Simulation summary

At the PBEsol level, As2Sb2SeTe5 [Cm] shows an energy of formation of -0.1 eV/atom. According to PBE, Ba<sub>3</sub>HfTi<sub>2</sub>O<sub>9</sub> [P4/mmm, tetragonal] (remark: doubtful: it includes the strain energy of another functional's geometry) has an energy of formation of -3.2 eV/atom.